Simulation summary

formula  theory  result
film of hexagonal Hf (0001) on monoclinic V2O5 (001)  r2SCAN+rVV10  shortest nearest-neighbour distance across the interface 2.02 Å; interfacial dipole -2.45 eV
film of hexagonal Ta4AlC3 (0001) on α-CaF2 (110)  r2SCAN+rVV10  shortest nearest-neighbour distance across the interface 1.81 Å; interfacial dipole 3.02 eV
film of ζ-Fe2N-type V2C (111) on monoclinic LuTaO4 (11-1)  r2SCAN+rVV10  shortest nearest-neighbour distance across the interface 1.94 Å; interfacial dipole -0.08 eV
Pm-3m MgAu(110) on F-43m BAs(110)  r2SCAN+rVV10  shortest nearest-neighbour distance across the interface 2.28 Å; interfacial dipole -1.09 eV
Pnnm Pd2B(010) on R3m BaTiO3(11-20)  r2SCAN+rVV10  shortest nearest-neighbour distance across the interface 1.35 Å; interfacial dipole 1.02 eV
film of D03 Fe3Si (110) on tetragonal ZnSnAs2 (110)  r2SCAN+rVV10  shortest nearest-neighbour distance across the interface 2.37 Å; interfacial dipole 0.36 eV
film of cubic C (111) on hexagonal InGaO3 (0001)  r2SCAN+rVV10  shortest nearest-neighbour distance across the interface 1.39 Å
film of cubic BaNbO3 (110) on tetragonal CuGaSe2 (110)  r2SCAN+rVV10  shortest nearest-neighbour distance across the interface 1.88 Å; interfacial dipole -0.78 eV
P4/mmm Sr2Nb5O9(001) on I-42d ZnSnP2(100)  r2SCAN+rVV10  shortest nearest-neighbour distance across the interface 2.96 Å; interfacial dipole -2.39 eV
film of monoclinic MoO2 (10-1) on tetragonal MgH2 (100)  r2SCAN+rVV10  shortest nearest-neighbour distance across the interface 1.79 Å; interfacial dipole 1.30 eV
P6/mmm SrAg5(0001) on R-3 La4Ti3O12(0001)  r2SCAN+rVV10  shortest nearest-neighbour distance across the interface 2.58 Å; interfacial dipole 1.76 eV
Im-3m Ta(100) on Pnma LaYO3(100)  r2SCAN+rVV10  shortest nearest-neighbour distance across the interface 1.99 Å; interfacial dipole 1.80 eV
film of bct In (110) on cubic SrTe (100)  r2SCAN+rVV10  shortest nearest-neighbour distance across the interface 3.31 Å; interfacial dipole 0.66 eV
film of hexagonal Ti (10-11) on orthorhombic Bi2TeO5 (100)  r2SCAN+rVV10  shortest nearest-neighbour distance across the interface 1.91 Å; interfacial dipole 1.08 eV
Fd-3m LiZn(111) on Pca21 ZrO2(100)  r2SCAN+rVV10  shortest nearest-neighbour distance across the interface 1.77 Å; interfacial dipole -1.01 eV
film of delafossite PtCoO2 (01-12) on monoclinic HfO2 (11-1)  r2SCAN+rVV10  shortest nearest-neighbour distance across the interface 1.87 Å; interfacial dipole 0.17 eV
film of rhombohedral Y2C (0001) on rhombohedral AlF3 (0001)  r2SCAN+rVV10  shortest nearest-neighbour distance across the interface 2.27 Å; interfacial dipole -1.48 eV
film of β-Ta2N (10-10) on cubic Bi4Si3O12 (100)  r2SCAN+rVV10  shortest nearest-neighbour distance across the interface 1.91 Å; interfacial dipole -0.60 eV
P63/mmc Zr(10-10) on Pca21 HfO2(100)  r2SCAN+rVV10  shortest nearest-neighbour distance across the interface 2.06 Å; interfacial dipole -0.44 eV
film of body-centered cubic Nb (110) on orthorhombic YF3 (111)  r2SCAN+rVV10  shortest nearest-neighbour distance across the interface 2.15 Å; interfacial dipole 1.33 eV
film of trigonal Sc2C (01-11) on trigonal Li2ZrF6 (10-10)  r2SCAN+rVV10  shortest nearest-neighbour distance across the interface 2.12 Å; interfacial dipole 0.94 eV
film of CsCl-type HoMg (100) on orthorhombic SrV2O6 (001)  r2SCAN+rVV10  shortest nearest-neighbour distance across the interface 2.10 Å; interfacial dipole -1.54 eV
film of WC-type ZrTe (10-10) on spinel ZnRh2O4 (100)  r2SCAN+rVV10  shortest nearest-neighbour distance across the interface 1.93 Å; interfacial dipole -0.60 eV
I4/mcm Fe2B(001) on P-3m1 MgI2(0001)  r2SCAN+rVV10  shortest nearest-neighbour distance across the interface 3.80 Å; interfacial dipole 0.27 eV